crystal	system	functional	remark	result
polar Pca2₁ phase of Hf<sub>0.5</sub>Zr<sub>0.5</sub>O<sub>2</sub> with 6.25 cat.% Y and 6.25 cat.% Ta	(001) layer strained biaxially by +2%, random alloy modelled by a single Hf<sub>14</sub>Zr<sub>14</sub>Y<sub>2</sub>Ta<sub>2</sub>O<sub>64</sub> SQS, no domain walls, long axis as 1 and polarization direction as 3, fluorite taken as the nonpolar reference	LDA	not checked against measurements	e<sub>33</sub> -2.21 C/m2; e<sub>31</sub> -2.36 C/m2; e<sub>32</sub> -1.77 C/m2; e<sub>15</sub> -0.45 C/m2; e<sub>24</sub> 0.59 C/m2
TiO<sub>2</sub>:Te (rutile, 3 Te_Ti in 8 f.u.)	single quasi-random cell, stress σ = 0, SG C2, a ≤ b (ideal rutile axes)	PBEsol on r2SCAN+rVV10 geometries	not checked against measurements	site-averaged aa component of the Ti Born effective charge tensor 5.15 e; average Ti Born charge Z* parallel to b 5.15 e; mean Z*<sub>cc</sub>(Ti) 7.42 e; site-averaged aa component of the Te Born effective charge tensor 5.11 e; average Te Born charge Z* parallel to b 5.11 e; mean Z*<sub>cc</sub>(Te) 6.94 e